First-principles data

We ran DFT (r2SCAN) on Li$_2$Ga$_2$Se$_3$S (C2) and found that its static dielectric constant is 7.9.